Within PBEsol ΔSCF on r2SCAN+rVV10 geometries, a surface Rh atom (bonded to 9 Rh, and to C of the adsorbate; level with the adsorbate-free surface's top heavy atom; one of 3 alike) beside the adsorbed product of the step Pt(MeCp)Me3 → Pt(MeCp)Me2* + Me* on bare Rh(111) (coverage 1.01 per nm²) (remark: its lab check passed, but had no case like this; the product may have lower forms) is found to have a core-level Rh 3d5/2 binding energy (from the Fermi level, calibrated to one measured line) of 306.93 eV and a core-level Rh 3d5/2 binding-energy shift (relative to the substrate's own line) of -0.29 eV.